First-principles data

[r2SCAN] Ca2Y2O5 (P21/m): volume = 14 Å³ per atom